Crystal & Case & Method & Remark & Result \\
\hline
amorphous InGaZnO4 with 6.9 OH per nm² & reaction O-SiH2Cl* + H2O → O-SiH2(OH)* + HCl (co-reactant's ligand exchange; following O-H* + SiH2Cl2 → O-SiH2Cl* + HCl; the grafted Si is bonded to one O of the surface), 1.16 nm² cell & r2SCAN+rVV10 & not checked against measurements; one patch of a glass that a learned potential made; other bonds change too & energy of reaction between isolated reactants and isolated products 0.00 eV; pre-desorption reaction energy, from separated reactants to adsorbed products -0.37 eV; desorption energy E$_{des}$ (gaseous product) 0.37 eV \\
H transfer from adsorbed SiH$_3$CH$_3$ to the surface, leaving adsorbed SiH$_2$CH$_3$, on Si-terminated C54-TiSi$_2$(111) already bearing 3.7 N(CH$_3$)$_2$ per square nanometer & slab area 1.36 × 10⁻¹⁴ cm² per cell & rev-vdW-DF2 & not checked against measurements & surface reaction energy ΔE, each adsorbate in its own cell -0.17 eV \\
bare GaSb(110) & etch step (*Sb)2(*SbF)GaF → the surface without it + GaF(g) (GaF leaving; once the site has reacted with 1 F2), 1.58 nm² cell & HSE06-D3(BJ)//r2SCAN+rVV10 & not checked against measurements & energy change of reaction through to fully separated products 2.01 eV; desorption energy of the product molecule 1.02 eV \\
decomposition of chemisorbed or physisorbed CH$_3$CH(CH$_3$)CH(CH$_3$)CH$_3$ to surface-bound CH$_3$CH(CH$_3$)C(CH$_3$)CH$_3$ and H on Al/Ru-terminated RuAl(110) & - & optB88-vdW//rev-vdW-DF2 & not checked against measurements & surface reaction energy ΔE, each adsorbate in its own cell 0.42 eV \\
glassy SiO_x at x = 1.5 (Si$_{44}$O$_{66}$ structural model) & reaction Si-Si + H2 → Si-H + H-Si of one molecule with one Si-Si bond, at one 2.41 Å bond picked as typical, with the attacked Si bonded to 4 Si, and the leaving Si to 2 O and 2 Si at angles of 102°, 110° and 118° to the bond & r2SCAN+rVV10 & this method missed its lab check on reaction energies; the glass is a bond-switching model & ΔE$_{rxn}$ (vs. free molecule + empty glass, negative = favourable) 0.59 eV \\
the reaction MoCp2Cl2* → MoCp2Cl* + Cl* on Mo(110) & - & RPBE//rev-vdW-DF2 & this method puts whole depositions too far uphill; an adsorbate's ring lies on the surface, and has nearly left its metal & surface reaction energy ΔE, each adsorbate in its own cell -2.55 eV \\
Ti(0001) bearing 0.8 terrace I per nm² & etch step *Ti + *I → TiI(g) (the Ti is an adatom, and takes I from the terrace), periodic surface cell, 1.19 nm² in area & rev-vdW-DF2//r2SCAN+rVV10 & not checked against measurements; its electronic state is in doubt; r2SCAN+rVV10's magnetism here may be an artefact; the open-shell product is less sure & energy change of reaction through to fully separated products 5.05 eV; desorption energy of the product molecule 5.15 eV \\
reaction Al(Me-amd)(C2H5)2* → Al(Me-amd)(C2H5)* + C2H5* on Al-terminated NiAl(100) & Me-amd: N,N'-dimethylacetamidinate & rev-vdW-DF2 & this method puts whole depositions too far uphill; a bond is so stretched that an adsorbate may be little more than its pieces & surface reaction energy ΔE, each adsorbate in its own cell -0.61 eV \\
H-passivated diamond(111), one H on each top C atom & etch step (*C)2CH2 → the surface without it + CH2(g) (CH2 leaving; once the site has reacted with 1 H2), simulation box with 0.88 nm² in-plane area & HSE06-D3(BJ)//r2SCAN+rVV10 & r2SCAN+rVV10 missed its lab check on desorption & rxn energy (to sep. products) 4.20 eV \\
reaction N2H4* → 2 NH2* on Ru(10-15) precovered with 2.4 Me-amd per nm² & 1.69 nm² cell, Me-amd: N,N'-dimethylacetamidinate & optB88-vdW//rev-vdW-DF2 & not checked against measurements & surface reaction energy ΔE, each adsorbate in its own cell -2.02 eV \\
hydrogenated amorphous silicon carbide (SiC:H) with 42% H (modelled as Si40C44H60) & reaction Si-H + CH3OH → Si-OCH3 + H2 of one molecule with one Si-H bond, at one 1.5 Å bond picked for a low transition state and for a low product, with the attacked Si bonded to 1 H and 3 C, and the leaving H to 1 Si & rev-vdW-DF2 on r2SCAN+rVV10 geometries & the same calculation in r2SCAN+rVV10 missed its lab check on reaction energies; the glass is a bond-switching model & reaction energy (relative to the gas-phase molecule and pristine glass, by-product in the gas phase, negative if exothermic) -0.99 eV \\
amorphous SiOCN with 11% H (modelled as Si40O40N18C10H14) & reaction Si-O + H2S → Si-SH + H-O of one molecule with one Si-O bond, at one 1.61 Å bond picked as typical, with the attacked Si bonded to 2 O, 1 N and 1 C, and the leaving O to 2 Si at an angle of 152° to the bond & PBE0-D3(BJ) on r2SCAN+rVV10 geometries & the same calculation in r2SCAN+rVV10 missed its lab check on reaction energies; the glass is a bond-switching model; the attacked bond doesn't fully break & ΔE$_{rxn}$ (vs. free molecule + empty glass, negative = favourable) 1.87 eV \\
the reaction MoI* + H* → Mo* + HI* on Mo/Si-terminated tetragonal MoSi2(110) & - & RPBE//rev-vdW-DF2 & this method puts whole depositions too far uphill & surface reaction energy ΔE, each adsorbate in its own cell 1.71 eV \\
the reaction cyclo[C(CF3)CHC(CF3)OSiO]* → SiOC(CF3)(CHC(CF3)(O))* on Ir(111) & - & r2SCAN+rVV10//rev-vdW-DF2 & not checked against measurements & surface reaction energy ΔE, each adsorbate in its own cell 0.15 eV \\
decomposition of chemisorbed or physisorbed CH$_3$O to surface-bound CH$_3$ and O on Hf/N-terminated HfN(100) & - & r2SCAN+rVV10//rev-vdW-DF2 & not checked against measurements & surface reaction energy ΔE, each adsorbate in its own cell -0.76 eV \\
HCl* → Cl* + H* on Si-terminated NiSi$_2$(111) with 10.4 Si/nm² preadsorbed & slab area 1.15 × 10⁻¹⁴ cm² per cell & RPBE//rev-vdW-DF2 & not checked against measurements & surface reaction energy ΔE, each adsorbate in its own cell -1.66 eV \\